## Sc₂Pt₉Ge [P4/mmm]
r²SCAN results
plasma frequency ωp: 3.45 eV
vF,rms: 3.57 ×10⁵ m/s
ρλ: 15.8 ×10⁻¹⁶ Ω m²
lowest free-carrier plasma energy: 3.27 eV
maximum plasma frequency: 3.54 eV
product of bulk resistivity and mean free path (ρ0λ) along the optimal axis: 14.5 ×10⁻¹⁶ Ω m²

## VPd₂Pt₉ [P4/mmm]
r²SCAN results
Pd quadrupolar coupling constant CQ (absolute value): 26.8 MHz
maximum palladium nuclear quadrupole resonance (NQR) frequency: 8.05 MHz

## V₆GaSi [Amm2]
r²SCAN results
computed band gap Eg: 0.00 eV

## Tl₃Pm₂HoSe₆ [C2/m]
r2SCAN+rVV10 shifted to the HSE06 gap results
zero-frequency electronic refractive index: 2.74
clamped-ion dielectric permittivity ε(∞): 7.53
RI at 589 nm: 3.02
long-wavelength birefringence: 0.065
birefringence value (Δn) at λ = 589 nm: 0.084
threshold energy for direct absorption of 1 per micrometer: 2.69 eV

## C₇H₅Br₂NO₂ [P1̄]
r2SCAN+rVV10 results
splitting of the top two valence bands: 0.00 eV

## MgZnGe [Pnma]
r²SCAN results
remark: metallic, and in good metals electrons carry most of the heat
Pugh's ratio B/G: 2.54
longitudinal sound velocity vL: 4.63 km/s
transverse sound velocity: 2.36 km/s
mean sound speed: 2.64 km/s
TD: 302 K
amorphous limit of the lattice thermal conductivity: 0.77 W m-1 K-1

## Co₂Br₃Cl [Pmm2]
r2SCAN+U+rVV10 results
electron effective mass along a: 4.6 mₑ
electron m* (∥ b): 8.9 mₑ
electron m* (∥ c): 30 mₑ

## Y4SnGeTe2 [I-4m2]
r2SCAN+rVV10 results
shortest Y–Ge distance: 2.89 Å
shortest Y–Sn distance: 3.01 Å
shortest Y–Te distance: 3.05 Å